Simulation summary

Cr at the Al position in w-AlN (charge -2, spin 5/2, about C3v symmetry, nucleus: Al with 4 N at 1.88 to 1.89 Å, 5.1 Å from the atom with the most spin) was studied in PBEsol on HSE06 geometries, where its aluminum-27 nuclear quadrupole coupling eQV_zz/h equals -0.54 MHz and its integrated spin magnetization in the atom's Voronoi volume equals 0.005 electrons.